Computed values

Ag6Cu (R-3m) by PET-MAD-S 1.6 (machine-learned potential) → B_0 93 GPa
CrCo5Ga4 (#123) by PET-OMat-S (machine-learned potential) → B_0 176 GPa
Pd5S (#2) by DFT (PBEsol) → B_0 180 GPa
Pd3Al (Pm-3m) by EAM (force field) → B_0 153 GPa
Sn4Ge6SiC (#8) by PET-MAD-S 1.6 (machine-learned potential) → B_0 63 GPa
NbMo2 (P-3m1) by PET-MAD-S 1.6 (machine-learned potential) → B_0 156 GPa
MgLaAgSi2 (#119) by DFT (PBEsol) → B_0 85 GPa
Ag2Au2Sn (Cm) by DFT (PBEsol) → B_0 121 GPa
Cs2KRbCa4Bi4 (#107) by r2SCAN meta-GGA → B_0 17 GPa
Ni2HfGe2 (#139) by SevenNet-0 (machine-learned potential) → B_0 161 GPa
Ta2CoNi5Al4 (I4/mmm) by DFT (PBEsol) → B_0 195 GPa
Au2CuSn3 (#12) by DFT (PBEsol) → B_0 91 GPa